Calculated properties

Calculations on BaIn2Se2 (space group No. 166) (carriers: both) with hybrid DFT (HSE06) yield a HSE06 minimum direct VB1–VB2 splitting near the VBM of 2.14 eV and an average effective mass of the heavier carrier (HSE06) of 0.44 m_e. With hybrid DFT (HSE06), we obtain for Ca2PbS3 (space group Cmcm) (carriers: both) a HSE06 minimum direct VB1–VB2 splitting near the VBM of 0.00 eV. Calculations on Cd3Te2S (space group P31m) (carriers: both) with hybrid DFT (HSE06) yield a HSE06 minimum direct VB1–VB2 splitting near the VBM of 0.28 eV and an average effective mass of the heavier carrier (HSE06) of 0.36 m_e.